Simulation summary

Crystal & Space group & Functional & Result \\
\hline
nickel palladium germanide NiPdGe & P$\bar{6}$2m & r2SCAN & Ni-3d N(E$_{F}$) per eV per Ni atom 0.28; Pd-4d N(E$_{F}$) per eV per Pd atom 0.14; Ge-4s N(E$_{F}$) per eV per Ge atom 0.042; Ge-4p N(E$_{F}$) per eV per Ge atom 0.25 \\
VNi4Cu3 & I4/mmm & r2SCAN & unscreened Drude plasma energy 3.46 eV; lowest plasmon energy 11.39 eV; −ε′/ε″ (633 nm) 0.53; opaque-surface solar absorptance α$_{sol}$ 31 %; visible transmittance T$_{vis}$ at a film thickness of 10 nm 14 %; hyperbolic window width 0.00 eV \\